Crystal, Case, Method, Remark, "Electron affinity from the bulk CBM, averaged over both surfaces [eV]"
"slab model of the monoclinic Hf0.5Zr0.5O2 (011) surface (P21/c, free-standing, 8 cation layers)", "alternating planes of hafnium and zirconium, uptake of 1 H2O per 38 Å² cell on each face", r²SCAN+rVV10, not checked against measurements; sensitive to the arrangement of H; the k-mesh can miss a band edge, 1.90
T-phase (P42/nmc) ZrO2 (112) film with 8 layers of metal ions and vacuum on both sides, "orientation given for a 3.6 × 3.6 × 5.2 Å bulk cell, each surface carrying 3 adsorbed HF per 37 Å²", one-shot HSE06 on r²SCAN+rVV10 orbitals and geometries, not checked against measurements; it may have no barrier to the lower form; sensitive to the arrangement of H; only metastable; the k-mesh can miss a band edge, 2.92
"slab model of the monoclinic HfO2 (110) surface (P21/c, free-standing, 8 cation layers)", after adsorption of 2 H2O per 38 Å² on each of the two surfaces, r²SCAN+rVV10, not checked against measurements; sensitive to the arrangement of H; the k-mesh can miss a band edge, 1.19